Task: estimate the r²SCAN+rVV10 result for triclinic W2Sn2TeS7 (P1, No. 1).
Answer: cell volume per atom 22.1 Å³/atom

Q: What does SevenNet-0 (machine-learned potential) give for Mg12Zn2In3Ga (P-6)?
A: The cell volume per atom is 21.7 Å³/atom.

Q: What does DFT (PBEsol) give for rhombohedral OsTlO3 (R-3, No. 148)?
A: The cell volume per atom is 16.4 Å³/atom.

Q: What does PET-MAD-S 1.6 (machine-learned potential) give for Nb2RuAl3 (P63/mmc)?
A: The cell volume per atom is 15.4 Å³/atom.

Q: What does PET-MAD-S 1.6 (machine-learned potential) give for PtAu (Cmmm)?
A: The cell volume per atom is 16.5 Å³/atom.

Q: What does DFT (PBEsol) give for orthorhombic Mn4OsGe (Cmmm, No. 65) (remark: doubtful: it relaxed to a cell whose proportions differ from the given one's by over 8%)?
A: The cell volume per atom is 11.9 Å³/atom.

Q: What does PET-MAD-S 1.6 (machine-learned potential) give for ZrWSi (Pnma)?
A: The cell volume per atom is 16.9 Å³/atom.

Task: estimate the r2SCAN meta-GGA result for hexagonal MoNiCu (P-6m2, No. 187).
Answer: cell volume per atom 12.3 Å³/atom

Q: What does DFT (PBEsol) give for tetragonal Ba9In4 (I4/m, No. 87)?
A: The cell volume per atom is 42.6 Å³/atom.

Q: What does optB88-vdW give for cubic HfGe (Fm-3m, No. 225)?
A: The cell volume per atom is 20.3 Å³/atom.

Task: estimate the DFT (PBEsol) result for monoclinic Au3GaSn (P21/m, No. 11).
Answer: cell volume per atom 19.7 Å³/atom

Q: What does PET-OMat-S (machine-learned potential) give for orthorhombic IrFe6Ru2 (Immm, No. 71)?
A: The cell volume per atom is 11.6 Å³/atom.